{"formula": "LiIrSn4", "sg": "Fmmm", "case": "Au substituting for Li, 1 in 4", "xc": "DFT-LDA", "remark": "doubtful: it includes the strain energy of another functional's geometry", "substitution energy [eV]": 1.33}
{"formula": "Ru2Al3", "sg": "I4/mmm", "case": "cadmium replacing ruthenium, 1/10 substitution", "xc": "r²SCAN+SOC", "substitution energy [eV]": 2.51}
{"formula": "ZrSnS3Se", "sg": "P1", "case": "indium replacing tin (5-fold site), 1/4 substitution", "xc": "rVV10", "substitution energy [eV]": 0.28}
{"formula": "Na2CdBr4", "sg": "Cmmm", "case": "rubidium replacing sodium, 1/8 substitution", "xc": "DFT (PBEsol)", "substitution energy [eV]": -0.09}
{"formula": "La2Pd4AgSb3", "sg": "C222", "case": "Bi substituting for Sb (5-fold site), 1 in 9", "xc": "hybrid DFT (HSE06)", "substitution energy [eV]": 0.73}
{"formula": "In6GaP7", "sg": "P1", "case": "selenium replacing phosphorus (site 2 of 4), 1/14 substitution", "xc": "MACE-MPA-0 (machine-learned potential)", "substitution energy [eV]": -0.30}
{"formula": "FeRh3Al2", "sg": "P4/mmm", "case": "nickel replacing iron, 1/4 substitution", "xc": "PET-OMat-S (machine-learned potential)", "substitution energy [eV]": 0.18}
{"formula": "RuH", "sg": "Fm-3m", "case": "iron replacing ruthenium, 1/16 substitution", "xc": "DFT-LDA", "remark": "doubtful: it includes the strain energy of another functional's geometry", "substitution energy [eV]": -0.07}
{"formula": "Mg4YAu5", "sg": "P4/mmm", "case": "aluminum replacing magnesium (next to 8 Au and 6 Mg), 1/16 substitution", "xc": "DFT-LDA", "remark": "doubtful: it includes the strain energy of another functional's geometry", "substitution energy [eV]": 0.23}
{"formula": "YRhH6", "sg": "R-3m", "case": "lanthanum replacing yttrium, 1/8 substitution", "xc": "hybrid DFT (HSE06)", "substitution energy [eV]": -0.49}
{"formula": "Nb3Au2", "sg": "I4/mmm", "case": "platinum replacing gold, 1/10 substitution", "xc": "DFT (PBEsol)", "substitution energy [eV]": -0.58}
{"formula": "TaSn3S4Se4", "sg": "Pm", "case": "tellurium replacing selenium (site 1 of 3), 1/8 substitution", "xc": "PET-OMat-S (machine-learned potential)", "remark": "doubtful: it includes the strain energy of another functional's geometry", "substitution energy [eV]": 0.39}
{"formula": "chalcopyrite MgSiP2", "sg": "I-42d", "case": "indium replacing magnesium, 1/10 substitution", "xc": "DFT-LDA", "remark": "doubtful: it includes the strain energy of another functional's geometry", "substitution energy [eV]": 1.62}
{"formula": "CaMgAg4", "sg": "F-43m", "case": "cadmium replacing magnesium, 1/4 substitution", "xc": "MS-B86bl", "substitution energy [eV]": 0.13}
{"formula": "Sr2ZrTaO6", "sg": "P-1", "case": "In substituting for Ta, 1 in 4", "xc": "DFT (PBEsol)", "substitution energy [eV]": 2.12}
{"formula": "NbRu2Al", "sg": "Fm-3m", "case": "magnesium replacing aluminum, 1/8 substitution", "xc": "BEEF-vdW", "remark": "doubtful: it includes the strain energy of another functional's geometry", "substitution energy [eV]": 1.51}
{"formula": "BiRhF6", "sg": "R-3", "case": "antimony replacing bismuth, 1/4 substitution", "xc": "hybrid DFT (HSE06)", "remark": "doubtful: it includes the strain energy of another functional's geometry", "substitution energy [eV]": 0.76}
{"formula": "stannite-type Cu2HgSnTe4", "case": "palladium replacing mercury, 1/4 substitution", "xc": "SevenNet-l3i5 (machine-learned potential)", "substitution energy [eV]": -0.06}
{"formula": "NiAs-type AlAs", "sg": "P63/mmc", "case": "B substituting for Al, 1 in 18", "xc": "DFT (PBEsol)", "substitution energy [eV]": 2.58}
{"formula": "BaB2GeO6", "sg": "R-3", "case": "gallium replacing germanium, 1/7 substitution", "xc": "optB88-vdW", "remark": "doubtful: it includes the strain energy of another functional's geometry", "substitution energy [eV]": 1.36}
{"formula": "wurtz-stannite Cu2HgSiS4", "case": "vanadium replacing silicon, 1/4 substitution", "xc": "DFT (r2SCAN)", "substitution energy [eV]": -0.48}
{"formula": "Ba2AgAuSb2", "sg": "P-6m2", "case": "silicon replacing antimony (next to 3 Ag), 1/8 substitution", "xc": "hybrid DFT (HSE06)", "substitution energy [eV]": 1.95}
{"formula": "ordered Mg0.75Zn0.25O", "sg": "C2/c", "case": "indium replacing magnesium (site 2 of 2), 1/12 substitution", "xc": "hybrid DFT (HSE06)", "remark": "doubtful: it includes the strain energy of another functional's geometry", "substitution energy [eV]": 5.76}
{"formula": "CoNiZn2", "sg": "Fm-3m", "case": "lithium replacing nickel, 1/8 substitution", "xc": "DFT (PBEsol)", "substitution energy [eV]": 0.13}
{"formula": "ordered Cd0.75Zn0.25S0.5Te0.5", "sg": "Pm", "case": "phosphorus replacing sulfur (next to 4 Cd), 1/8 substitution", "xc": "r²SCAN+D4+SOC", "remark": "doubtful: it includes the strain energy of another functional's geometry", "substitution energy [eV]": 2.25}
{"formula": "IrNiSe4", "sg": "C2/m", "case": "tellurium replacing selenium (next to 2 Ir and 1 Ni), 1/24 substitution", "xc": "BEEF-vdW", "substitution energy [eV]": 0.16}
{"formula": "chalcopyrite MgGeP2", "case": "silicon replacing magnesium, 1/8 substitution", "xc": "DFT (r2SCAN)", "substitution energy [eV]": 2.68}
{"formula": "Sc6SiSe3S2", "sg": "C2/m", "case": "bismuth replacing scandium (site 2 of 2), 1/18 substitution", "xc": "DFT (PBEsol)", "substitution energy [eV]": 4.39}
{"formula": "ordered CdSn0.5Si0.5As2", "sg": "I-4", "case": "gallium replacing tin, 1/4 substitution", "xc": "hybrid DFT (HSE06)", "remark": "doubtful: it includes the strain energy of another functional's geometry", "substitution energy [eV]": 0.32}
{"formula": "ordered Ge0.75Si0.25", "sg": "R3m", "case": "arsenic replacing germanium (site 4 of 12), 1/36 substitution", "xc": "PET-MAD-S 1.6 (machine-learned potential)", "substitution energy [eV]": 0.39}
{"formula": "L12 TiAl3", "sg": "Pm-3m", "case": "molybdenum replacing titanium, 1/8 substitution", "xc": "WC", "remark": "doubtful: it includes the strain energy of another functional's geometry", "substitution energy [eV]": 1.22}
{"formula": "Y3Sc2InN6", "sg": "Cm", "case": "lanthanum replacing yttrium (site 2 of 3), 1/6 substitution", "xc": "PET-OMat-S+D3(BJ) (machine-learned potential)", "substitution energy [eV]": 1.54}